The (010) surface of Au3GaSn [P21/m] (6.3 Å film) was studied in r2SCAN+SOC (remark: doubtful: it includes the strain energy of another functional's geometry), where its surface energy equals 0.76 J/m². A (001) slab of Pt5PdCu6 [P2/m] (19.5 Å film) was studied in vdW-DF2 (remark: doubtful: it includes the strain energy of another functional's geometry), where its surface energy equals 0.83 J/m². A (10-10) slab of Hf6Sn2Ge [P-62m] (13.1 Å film) was studied in r²SCAN, where its surface energy equals 1.93 J/m². A (100) slab of LaNbPO [P4/nmm] (8.0 Å film) was studied in PBEsol, where its surface energy equals 1.54 J/m². A (010) slab of RbAgH2Br4 [I222] (4.0 Å film) was studied in HISS (remark: doubtful: it includes the strain energy of another functional's geometry), where its surface energy equals 0.06 J/m². Within HSE06, a (10-10) slab of Ca2Mg6Y [P6/mmm] (7.9 Å film) (remark: doubtful: it includes the strain energy of another functional's geometry) is found to have a surface energy of 0.69 J/m². Within HISS, a (001) slab of NaVF4 [P21/c] (7.3 Å film) (remark: doubtful: it includes the strain energy of another functional's geometry) is found to have a surface energy of 0.54 J/m². A (001) slab of ScAgSe2 [P212121] (19.6 Å film) was studied in LDA (remark: doubtful: it includes the strain energy of another functional's geometry), where its surface energy equals 0.60 J/m². A (001) slab of Ca3TaN3 [Cmcm] (12.7 Å film) was studied in HSE06, where its surface energy equals 0.81 J/m². A (100) slab of Pd7CuP2 [I4/mmm] (7.8 Å film) was studied in PET-MAD-S 1.6 (machine-learned potential), where its surface energy equals 1.35 J/m². Within r2SCAN+SOC, the (100) surface of HfAgGe2 [P4/nmm] (7.7 Å film) (remark: doubtful: it includes the strain energy of another functional's geometry) is found to have a surface energy of 1.56 J/m². A (11-20) slab of KBS2 [R-3c] (7.8 Å film) was studied in PBEsol+D3(BJ) (remark: doubtful: it includes the strain energy of another functional's geometry), where its surface energy equals 0.42 J/m².